When an O atom (bonded to 2 In and 1 Ga; 3.33 Å from the defect) at an O vacancy holding two H (charge +2; as one H on metal and a hydroxyl; the missing O was bonded to 2 In and 2 Ga; nearest metals Ga at 1.8 Å, In at 2.0 Å, Ga at 2.4 Å, In at 2.6 Å and In at 3.7 Å) in InGaZnO4 (amorphous, quench rate = 270 K/ps) is calculated with r²SCAN (remark: not checked against measurements; a learned potential made the glass; without the cell's charged background, about 0.2 eV higher per unit of positive charge; with the core hole its sign may differ), the initial-state O 1s binding-energy shift (relative to its element's mean in the defect-free film) is 0.60 eV and the initial-state O 1s binding-energy shift (relative to the same atom without the defect) is 0.14 eV.
We ran r2SCAN+rVV10 on a short-circuited Ir(001)/KNbO3(001)/Ir(001) capacitor with a tetragonal P4mm film (17 cation planes thick, ending in NbO2, fcc Ir strained to fit the film, abrupt single-domain model) (remark: not checked against measurements; sensitive to the k-mesh; carriers spilled into the film in r2SCAN+rVV10, so barriers and fields reflect a pinned band edge, not the interface) and found that its out-of-plane electric field in the film (negative if it opposes the polarization) is -2.3 MV/cm.
When a loss peak (mostly the symmetric C-H stretch of CH3 bonded to N) in the infrared difference spectrum (after less before, reacting groups only, field normal to the surface, 20 cm-1 line width) of the step O-H* + O-SiMe2(NMe2)* → (O)2SiMe2* + HNMe2 (earlier: SiMe2(NMe2)2 binds at O-H and loses NMe2 as HNMe2) on amorphous SiO2 with 4.1 OH per nm² (1.5 nm² cell) is calculated with r2SCAN+rVV10 (remark: not checked against measurements; one small patch, and a learned potential made the glass; the product may have lower forms), the infrared intensity lost (per cell, as that of one line of the same height) is 83 km/mol.
When the reaction [C4H9S]* + Hf(OiPr)4 → OiPr* + [C4H9S]Hf(OiPr)3 (Hf(OiPr)4 = tetraisopropoxohafnium) at a full inhibitor layer of butanethiol (bound by BuSH → C4H9S* + ½ H2; 5.7 per nm²) on clean Ru(0001) (in-plane cell area 1.57 nm², pressure of the gas 10 Pa) is calculated with transition-state theory on rev-vdW-DF2//r2SCAN+rVV10 (remark: not checked against measurements; a structure isn't fully relaxed; a surface atom is drawn up, over an unknown barrier; an inhibitor lifts off the surface, over an unknown barrier; from a constrained structure, not a true saddle; with estimated vibrations), the log10 of the rate constant of the reaction from the adsorbed state in s⁻¹ (250 °C) is -56.3.